Calculated properties

[GGA-PBEsol] V2ZnN (R-3m), neutral vanadium-on-Zn antisite, vs. pure elements, 28 atoms/cell: E_form = 0.03 eV
[PET-OMAD-S (machine-learned potential)] Nb3AlC (Cmcm), neutral Al-on-Nb antisite (15-fold site), vs. pure elements, 30 atoms/cell: E_form = 1.09 eV
[MS0] Ga3Al4As7 (R3), neutral missing As atom (site 3 of 3), vs. pure elements, 28 atoms/cell (remark: doubtful: it includes the strain energy of another functional's geometry): E_form = 4.74 eV
[BEEF-vdW] SrPd6Si4 (P-6m2), neutral Pd vacancy (11-fold site), 33-atom cell, from the pure elements (remark: doubtful: it includes the strain energy of another functional's geometry): E_form = 1.82 eV
[TM] NbCoAl5 (P4/mmm), neutral missing Nb atom, vs. pure elements, 28 atoms/cell (remark: doubtful: it includes the strain energy of another functional's geometry): E_form = 1.03 eV
[MACE-MPA-0 (machine-learned potential)] InAlS2 (Pnma), neutral missing S atom (3-fold site), vs. pure elements, 32 atoms/cell (remark: doubtful: it includes the strain energy of another functional's geometry): E_form = 3.48 eV
[r²SCAN] YAu4Sn (P4/mmm), neutral missing Y atom, vs. pure elements, 24 atoms/cell: E_form = 3.82 eV
[SevenNet-0 (machine-learned potential)] TaCo2Al5 (I4/mmm), neutral missing Ta atom, vs. pure elements, 40 atoms/cell: E_form = 1.45 eV
[GGA-PBEsol] Ca2AgZn3Sn4 (P-4m2), neutral Sn vacancy (site 1 of 3), 30-atom cell, from the pure elements (remark: doubtful: it relaxed to a cell whose proportions differ from the given one's by over 8%): E_form = 0.40 eV
[r²SCAN] SrCa2ZnN (P4/mmm), neutral N interstitial, 30-atom cell, from the pure elements: E_form = -1.45 eV
[GGA-PBEsol] Pb5Sn2Se7 (P-1), neutral Se vacancy (next to 5 Pb and 1 Sn), 28-atom cell, from the pure elements: E_form = 2.18 eV
[DFT-LDA] Hf3NbC2Si2 (P3m1), neutral Hf-on-Nb antisite, vs. pure elements, 32 atoms/cell (remark: doubtful: it includes the strain energy of another functional's geometry): E_form = -0.63 eV
[optPBE-vdW] MgIr2 (P63/mmc), neutral missing Ir atom (6-fold site), supercell size: 36 atoms, chemical potential limit: Ir-rich (remark: doubtful: it includes the strain energy of another functional's geometry): E_form = 2.04 eV
[DFT-LDA] Hg6SeTe5 (Pm), neutral Te vacancy (site 2 of 5), 24-atom cell, from the pure elements: E_form = 2.48 eV
[BEEF-vdW] V2W3CN4 (P3m1), neutral missing N atom (site 3 of 4), vs. pure elements, 40 atoms/cell (remark: doubtful: it includes the strain energy of another functional's geometry): E_form = -0.10 eV
[r²SCAN] Ti2AgAl3 (P3m1), neutral Al-on-Ag antisite, vs. pure elements, 24 atoms/cell: E_form = 0.28 eV
[r²SCAN] GaAl5As2Sb4 (P3m1), neutral As vacancy (site 2 of 2), 48-atom cell, from the pure elements: E_form = 4.28 eV
[r2SCAN+SOC] Pt3Au (Pmmm), neutral missing Pt atom (next to 2 Au and 10 Pt), supercell size: 32 atoms, chemical potential limit: Pt-rich (remark: doubtful: it includes the strain energy of another functional's geometry): E_form = 0.84 eV
[r2SCAN+D4] Sr4BiBr5 (C2/m), neutral missing Br atom (site 3 of 3), vs. pure elements, 30 atoms/cell (remark: doubtful: it includes the strain energy of another functional's geometry): E_form = 4.56 eV
[r²SCAN] Sc2Ni3Si (P63/mmc), neutral missing Ni atom, vs. pure elements, 36 atoms/cell: E_form = 2.49 eV
[SevenNet-0 (machine-learned potential)] CsNaC2 (Pbcm), neutral missing C atom (5-fold site), vs. pure elements, 32 atoms/cell (remark: doubtful: a label or description may not fit the structure that was computed): E_form = 2.79 eV
[GGA-PBEsol] Ir3Rh2 (I4/mmm), neutral missing Ir atom (next to 8 Ir and 4 Rh), supercell size: 25 atoms, chemical potential limit: Rh-rich: E_form = 1.85 eV
[PET-OMAD-S+D3(BJ) (machine-learned potential)] Mg2Hg4Se3Te3 (P1), neutral missing Hg atom (site 3 of 4), vs. pure elements, 36 atoms/cell: E_form = 1.23 eV
[GGA-PBEsol] In5P2As3 (Cm), neutral In vacancy (site 5 of 5), 30-atom cell, from the pure elements (remark: doubtful): E_form = 3.38 eV